* diamond cubic Si (Fd-3m), N on Si's site next to interstitial F, charge 0, atom: F with 1 Si at 1.62 Å, part of the defect: r2SCAN ΔSCF (remark: such values missed their lab check, which had only other elements; one k-point can split like atoms by about 0.3 eV) core-level F 1s binding-energy shift (relative to interstitial F at charge +1) -2.42 eV, initial-state part of the F 1s shift (relative to interstitial F at charge +1) -2.53 eV, final-state (screening) part of the F 1s shift (relative to interstitial F at charge +1) 0.11 eV
* clean (100)-oriented MgO surface, F atom (bonded to W; one of 2 alike) of intact adsorbed WF6, coverage 0.71 per nm²: r2SCAN ΔSCF on r2SCAN+rVV10 geometries (remark: not checked against measurements; a bond of the surface opens; less sure, as electrons probably drifted into a level that the hole pulls down) core-level F 1s binding-energy shift (relative to F bonded to W in gaseous WF6) -3.67 eV, final-state (screening) part of the F 1s shift (relative to F bonded to W in gaseous WF6) -1.51 eV